Calculated properties

Q: What does PBEsol on HSE06 geometries give for nitrogen on the oxygen site neighboring titanium on the hafnium site in HfO2 (space group No. 29) (charge 0, spin 1/2, on the O site with 3 Hf at a mean 2.10 Å, about C1 symmetry, nucleus: O with 3 Hf at 2.02 to 2.16 Å, 2.69 Å from the atom with the most spin) (remark: this charge is never the stable one; the electron may be partly the host's own)?
A: The isotropic hyperfine parameter a for ¹⁷O is -9.71 MHz, the anisotropic part b of the ¹⁷O hyperfine interaction (A∥ = a_iso + 2b) is -7.95 MHz, the CQ(¹⁷O) is 1.58 MHz and the Voronoi atomic spin population ρ is 0.049 electrons.

Q: What does one-shot HSE06 on r²SCAN+rVV10 orbitals and geometries give for an unsupported (0001) nanosheet of 7 cation layers taken from the wurtzite polymorph of AlN (P6_3mc) (2×2 lateral cell, 3 adsorbed OH⁻ on the positive polar face and 3 H⁺ on the negative one, 1 Sc on Al sites per 33 Å² in the central layers of the film) (remark: not checked against measurements)?
A: The solution energy (taking up rock-salt ScN and giving off wurtzite AlN) is 1.425 eV per Sc.

Task: estimate the harmonic transition-state theory on r²SCAN+rVV10//rev-vdW-DF2 result for the reaction Ru(C6H6)(chd)* → Ru(cyclo[CH2CHCHCHCHCH])(C6H6)* + H* on Al-terminated RuAl(100) precovered with 6.2 CH3 per nm² (1.61 nm² cell, chd: 1,3-cyclohexadiene) (remark: the same calculation in rev-vdW-DF2 missed its lab check on clean surfaces' barriers; may be too fast, as any rise to the separated fragments isn't counted).
Answer: log10 of the forward rate constant in s⁻¹ at 200 °C 4.1, log10 of the forward rate constant in s⁻¹ at 300 °C 5.6 and log10 of the forward rate constant in s⁻¹ at 400 °C 6.7

Q: What does r²SCAN+rVV10 give for the band of the Si-O stretch of OH bonded to Si (mixed with the motion of the slab's own bonds; bend of OH bonded to Si; one mode per cell) at the reacting site after the step H2O(g) → OH* + H* (at the two atoms of one dimer (bare Si and bare Si)) on bare Si(001) slab with the (2×1) reconstruction (simulation cell of 2.4 nm²) (remark: not checked against measurements; the product may have lower forms)?
A: The infrared intensity I⊥ (per cell, field perpendicular to the surface plane) is 0.3 km/mol.

Q: What does r²SCAN give for diamond (Fd-3m) with Ge_C defects at a concentration of 1.4×10²¹ cm⁻³ (site fraction 0.781%) (periodic dopants in the neutral charge state, lattice vectors of the r2SCAN-relaxed undoped host, spin-orbit effects omitted) (remark: not checked against measurements)?
A: The cell volume times rms matrix element of the dopant potential between conduction states separated by 0.88 Å⁻¹ and lying 0.00 eV from the band edge is 11 eV Å³.

Task: estimate the r²SCAN result for an O atom (bonded to 2 In and 1 Ga; 3.70 Å from the defect) at interstitial H (charge +1; as a hydroxyl; nearest metals In at 2.5 Å, Ga at 2.6 Å, In at 2.6 Å, Ga at 2.8 Å and In at 2.8 Å) in a-In-Ga-O (cation ratio In:Ga = 2:1) (remark: not checked against measurements; a learned potential made the glass; without the cell's charged background, about 0.2 eV higher per unit of positive charge; with the core hole its sign may differ).
Answer: initial-state contribution to the O 1s binding energy shift from the average over O atoms in the defect-free film 0.06 eV and initial-state ΔBE(O 1s) vs. the same atom without the defect 0.32 eV

Task: estimate the r²SCAN result for an O atom (neighbours Ga at 1.90 Å (which has 4 O), Zn at 1.97 Å (4 O), Zn at 2.02 Å (4 O), Zn at 2.09 Å (4 O); 1.88 Å from the defect) at an O vacancy (charge +2; the missing O was bonded to 1 Ga and 2 Zn; nearest metals Zn at 1.8 Å, Ga at 2.4 Å, Zn at 2.5 Å, Zn at 2.7 Å and Ga at 2.8 Å) in non-crystalline In–Ga–Zn oxide with [In]:[Ga]:[Zn] = 1:3:6 (remark: not checked against measurements; a learned potential made the glass; includes a lasting rearrangement of the glass; without the cell's charged background, about 0.2 eV higher per unit of positive charge; with the core hole its sign may differ).
Answer: initial-state contribution to the O 1s binding energy shift from the average over O atoms in the defect-free film 1.20 eV and initial-state ΔBE(O 1s) vs. the same atom without the defect 0.96 eV

Task: estimate the result of a mean-field microkinetic model on optB88-vdW//rev-vdW-DF2 (worse than guessing on published processes) for thermal ALD of Al3Sc on Al/Sc-terminated Al3Sc(111) from Sc(acac)3, then Al(CH3CH(CH2)CH3)3 (doses: 10 Pa for 2 s then 100 Pa for 10 s, with 5 s purges, acac: acetylacetonate) (remark: this model missed its lab check; the model has no sink for the precursor's carbon, so any that stays limits growth; the cycles deposit an excess of the co-reactant's metal, with solid C favoured; the co-reactant alone keeps depositing its own metal).
Answer: net Al deposition per ALD cycle at 200 °C 190 atoms/nm² and net Sc deposition per ALD cycle at 300 °C 0.00 atoms/nm²

Q: What does PBEsol at r²SCAN's lattice give for carbon on the nitrogen site neighboring a hydrogen interstitial in wurtzite AlN (C1 geometry, q = +4) (remark: the structure may be metastable in r2SCAN)?
A: The H–C bond length at the defect is 1.093 Å.

Q: What does r²SCAN+rVV10 give for a loss peak (mostly the antisymmetric deformation of CH3 bonded to C) in the infrared difference spectrum (after less before, reacting groups only, field normal to the surface, 20 cm-1 line width) of the step O-H* + O-ZnEt* → (O)2Zn* + C2H6 (earlier: ZnEt2 binds at O-H and loses Et as C2H6) on a-InGaZnO4 (6.9 OH/nm²) (simulation cell of 1.2 nm²) (remark: not checked against measurements; one small patch, and a learned potential made the glass; the product may have lower forms)?
A: The IR intensity loss per cell (equivalent single line of the same peak height) is 1.5 km/mol.

Task: estimate the r²SCAN+rVV10 on rescaled r²SCAN geometries result for oxygen trapped by the ruthenium vacancy in RuTi (space group No. 221) (remark: not checked against measurements).
Answer: log10 of the vacancy concentration per host atom required to trap 50% of the O at 100 °C -35.7, log10 of the vacancy concentration per host atom required to trap 50% of the O at 400 °C -19.9 and log10 of the vacancy concentration per host atom required to trap 50% of the O at 800 °C -12.6

Task: estimate the LAK on r²SCAN geometries result for an O atom (bonded to 1 In and 2 Ga; 2.85 Å from the defect) at interstitial H (charge -1; as H on metal; nearest metals Ga at 1.6 Å, Ga at 2.9 Å, In at 3.4 Å, In at 3.4 Å and Ga at 3.5 Å) in a-In-Ga-O (cation ratio In:Ga = 1:5) (remark: such values missed their lab check; a learned potential made the glass; usually not the lowest form at this charge).
Answer: ¹⁷O quadrupolar coupling constant C_Q 5.00 MHz